DFT results

compound  symmetry  system  method  result
YMnFeO4  P21/m  -  r²SCAN  density 4.93 g/cm³; cohesive energy 5.89 eV/atom
Na2Ni2O4I  P-1  -  r²SCAN  formation energy -1.26 eV per atom
MnV2O5  P1  -  r²SCAN+U  largest atomic moment 3.96 μB; magnetisation 0.98 T; lead of parallel spins over the best other order 15 meV per magnetic atom
MgCoRuSb  F-43m  -  r²SCAN  density 8.59 g/cm³; energy above competing phases 198 meV/atom; cohesive energy 3.89 eV/atom; states at Fermi level 0.23 per eV per atom
triiron tetrasulfide (Fe3S4)  C2/m  -  r²SCAN+rVV10  formation energy -0.45 eV per atom
BaPbHgF6  Imm2  -  r²SCAN  electronic permittivity by r2SCAN 2.93
IrSeBr  Pnma  spin-paired calculation  r²SCAN+D4  formation energy -0.32 eV per atom
LaHg2F7  Immm  -  r²SCAN  formation energy -2.66 eV per atom
(CNCl)(CCl4)  Cc  -  r²SCAN+D4  energy above competing phases 186 meV/atom
Ba5AuGa5  P-6m2  -  r²SCAN  formation energy -0.51 eV per atom
K3Mn10Ge2As5  P4mm  -  r²SCAN  calculated band gap 0.00 eV
TcPt  P-6m2  -  r²SCAN  volume 14.6 Å³ per atom